Simulation summary

crystal; symmetry; method; G [GPa]; tensile modulus [GPa]; Poisson ratio (ν); density [g/cm³]; bulk modulus −V(∂P/∂V) [GPa]; elastic anisotropy index Aᵁ
LaNi2AsP; P4/nmm; r2SCAN meta-GGA; 67.6; 173; 0.28; 7.44; 133; 0.29
LaInGaSn; Pmmm; r2SCAN meta-GGA; 31.9; 81.1; 0.27; 7.17; 59.0; 0.13
Gd2TiO5; Pnma; r2SCAN meta-GGA; 66.4; 172; 0.30; 6.60; 141; 0.22
NiCuSb; F-43m; r2SCAN meta-GGA; 31.8; 88.1; 0.38; 8.40; 126; 0.23